Calculated properties

Crystal  Space group  Functional  Lowest optical phonon at the zone centre (negative if imaginary) [cm⁻¹]
Hf2N2O  C2/m, monoclinic  SevenNet-l3i5 (machine-learned potential)  83.75
CdIn2PbO6  R3, rhombohedral  DFT-r2SCAN  101.1